Within HSE06-D3(BJ)//r2SCAN+rVV10, the reaction O-Mn(C5H5)* + H2 → O-MnH* + CpH (co-reactant's ligand exchange; following O-H* + MnCp2 → O-Mn(C5H5)* + CpH; the grafted Mn is bonded to one O and one OH of the surface) on α-cristobalite SiO2(101) with 4.9 single silanols per nm² (1.63 nm² cell) (remark: not checked against measurements; the reference surface isn't in its lowest form; the reference surface relaxed to a lower form) is found to have an adsorption energy before reaction (negative if bound) of -0.08 eV. Within PBEsol with a finer k-mesh on r2SCAN+rVV10 geometries, (001)-oriented polar orthorhombic ZrO2 (space group Pca2_1) between short-circuited (111)-oriented rhodium electrodes (8 cation monolayers, single-domain state, abrupt contacts to face-centred cubic Rh strained onto the film, P defined relative to centrosymmetric cubic fluorite) (remark: the same calculation in r2SCAN+rVV10 missed its lab check; includes any change in the interface's bonding) is found to have a change in the electron barrier on polarization switching (pointing away from the electrode minus toward it) of -0.65 eV. Within binary-encounter-Bethe (BEB) theory on G0W0 levels//ωB97X-D3(BJ), gaseous Se(SH) (name: (sulfanyl)selenium) (remark: not checked against measurements) is found to have an electron-impact ionization rate coefficient (Maxwellian electrons, kT = 2 eV) of 4.7e-16 m³/s, an electron-impact ionization rate coefficient (Maxwellian electrons, kT = 3 eV) of 3.2e-15 m³/s, an electron-impact ionization rate coefficient (Maxwellian electrons, kT = 5 eV) of 1.8e-14 m³/s and an electron-impact ionization rate coefficient (Maxwellian electrons, kT = 10 eV) of 7.7e-14 m³/s. Within DFT (PBEsol), a single W adatom at an A step (with a square microfacet) of Pd(111) (remark: the same calculation in r2SCAN+rVV10 missed its lab check on metal adatoms; one such structure, met by chance) is found to have an adsorption energy from the free atom, once it has entered or rearranged the surface of -9.821 eV. a Si vacancy with added 2 H near the interface of SiO2 on the polar faces of 4H-SiC (0.7 Å into the 4H-SiC from its (0001) silicon-face interface with SiO2 (interface 1)) was studied in HSE06 hybrid DFT (remark: one site in one model; the defect moves or rebonds away from this site; includes a wider rearrangement of the stack; the passivant doesn't stay bonded at the defect; its depth differs with its charge; not checked against measurements), where its binding energy (positive if bound) relative to 2 free H atoms (charge +2 before and after) equals 2.85 eV and its binding energy (positive if bound) relative to 2 free H atoms (Fermi level at the VBM of 4H-SiC) equals 4.51 eV. Within r2SCAN ΔSCF on r2SCAN+rVV10 geometries, a surface Ga atom (bonded to 3 O, and to F of the adsorbate; 0.1 Å above the adsorbate-free surface's top heavy atom) beside reacted WF6 (split into F5W (on Ga and O) and F (on Ga)) on pristine (010) facet of β-phase Ga2O3 (θ = 0.73 nm⁻²) (remark: its lab check passed, but had no case like this; the surface is metastable, as it has a lower form; its calibration, in a metal, may not carry over; other products may be lower) is found to have a core-level Ga 2p3/2 binding energy (from the vacuum level of the adsorbate-free surface, calibrated to one measured line) of 1122.49 eV. Within HSE06 on r2SCAN geometries, a Zn atom (bonded to 4 O; 2.81 Å from the defect) at an O vacancy (charge +2; the missing O was bonded to 1 Ga and 3 Zn; nearest metals Zn at 1.7 Å, Ga at 2.3 Å, Ga at 2.6 Å, Zn at 2.8 Å and Zn at 2.8 Å) in amorphous mixed oxide of indium, gallium and zinc in the atomic proportions 1:3:6 (remark: such values missed their lab check; a learned potential made the glass; includes a lasting rearrangement of the glass; the sign means little, as η is near 1) is found to have a quadrupole coupling C_Q of ⁶⁷Zn of -28.3 MHz. the reaction MoO2(acac)2* → MoO2(acac)* + acac* on Mo(321) (acac: acetylacetonate) was studied in RPBE//rev-vdW-DF2 (remark: this method puts whole depositions too far uphill), where its reaction energy (each species adsorbed separately) equals -1.48 eV.